Simulation summary

At the transition-state theory on HSE06-D3(BJ)//r²SCAN+rVV10 level, the etch step (*N)2(*NH)Si(OH) + HF(g) → (*N)(*NH)SiF(OH) + *NH (HF breaking the Si-N back bond (to *N)) on β-Si3N4(0001) with 6.0 OH and 6.0 NH per nm² (1.50 nm² cell) (remark: r2SCAN+rVV10 missed its lab check on barriers; the surface is metastable, as it has a lower form) shows a log10 of the rate of passage through the TS in s⁻¹ per free site from the gas-phase reactant at 1 Torr and 25 °C of -12.6, a log10 of the rate of passage through the TS in s⁻¹ per free site from the gas-phase reactant at 1 Torr and 250 °C of -6.3, a log10 of the rate of passage through the TS in s⁻¹ per free site from the gas-phase reactant at 1 Torr and 600 °C of -2.8, a log10 of the rate constant in s⁻¹ for passage from the adsorbed state through the TS at 25 °C of -9.9, a log10 of the rate constant in s⁻¹ for passage from the adsorbed state through the TS at 250 °C of -0.5 and a log10 of the rate constant in s⁻¹ for passage from the adsorbed state through the TS at 600 °C of 4.4.
At the PBE0-D3(BJ) level, the gas-phase reaction Co(MeCp)(chd) + NH3 → Co(NH2)(chd) + MeCpH (chd: 1,3-cyclohexadiene) (remark: not checked against measurements; a ground state's spin is unsure) shows an enthalpy change of the reaction at 298 K of 164.7 kJ/mol and a molar reaction entropy Δ_rS_m at 298 K and 1 bar of 75 J/(mol K).
At the ωB97X-D3(BJ) level, gaseous GaH2(OtBu)⁺ (doublet, cation of: (tert-butoxo)dihydridogallium) shows a charge on the Ga atom from Hirshfeld population analysis (HPA) of 0.63 e, a Hirshfeld charge on each terminal H atom bonded to the central Ga of -0.05 e, a t-butoxide ligand charge (Hirshfeld) of 0.48 e, a spin population (Hirshfeld) of the gallium atom of 0.01, an unpaired spin population on each terminal H of the central Ga from Hirshfeld analysis of 0.01 and a Hirshfeld spin population of the tert-butoxy group of 0.96.
According to r²SCAN ΔSCF on HSE06 geometries, an Al atom (bonded to 4 O at 1.78 to 1.83 Å; 2.2 Å from the defect's centre; 1.2 Å into the amorphous Al2O3 from the interface) at an O vacancy (charge +2; 0.4 Å into the amorphous Al2O3 from the interface) in a stack of a-Al₂O₃/a-InGaZnO₄ stack (remark: atoms' shifts narrowly missed their lab check; one small model of the interface; includes a wider rearrangement of the stack; atoms move off their sites; the frozen core made Al's shifts 12% off in test molecules) has a defect-induced shift in the Al 2p binding energy of the same atom of 0.44 eV.
According to scalar-relativistic r²SCAN, the magnesium–argon neutral-atom pair in isolation (lowest electronic state found, relative to the separate atoms) (remark: not checked against measurements) has an interatomic potential at 1.5 Å of 11.12 eV, an interatomic potential at 1.6 Å of 7.732 eV, an interatomic potential at 1.8 Å of 3.912 eV, an interatomic potential at 2 Å of 2.142 eV, an interatomic potential at 2.2 Å of 1.270 eV and an interatomic potential at 2.4 Å of 0.799 eV.
At the r2SCAN level, a free-standing 0.85 nm thick (100) film of titanium nitride in Fm3̄m, #225 (4 atomic layers) (remark: not checked against measurements) shows an excess energy with respect to bulk at 0 K of 0.216 eV per atom and an effective surface energy γ_eff at 0 K (excess energy per nominal area) of 1.54 J m-2.
According to HSE06-D3(BJ)//r²SCAN+rVV10, the reaction S (adatom) + Si (top layer) → S (top layer) + Si (adatom) (an adatom's exchange into the top layer) on clean Si(001)-2×1 (2.36 nm² cell) (remark: not checked against measurements; a bare dimer is flat rather than buckled in some state; its electronic state is in doubt) has a reaction barrier of 2.05 eV and an E_a,rev of 0.80 eV.
According to DD-PBE0 on HSE06 geometries, B_Si-F_O in α-quartz silica (charge -1, spin 1/2, about C1 symmetry, nucleus: O with 2 Si at 1.60 to 1.65 Å, 1.65 Å from the atom with the most spin, the lower in isotropic coupling's size of 2 such) (remark: this charge is never the stable one) has an isotropic ¹⁷O hyperfine constant A_iso of -49.9 MHz, an anisotropic ¹⁷O hyperfine coupling constant b (A∥ = a + 2b) of -6.15 MHz, an electric quadrupole interaction constant eQV_zz/h of O-17 of -5.73 MHz and a local spin population from Voronoi analysis of 0.039 electrons.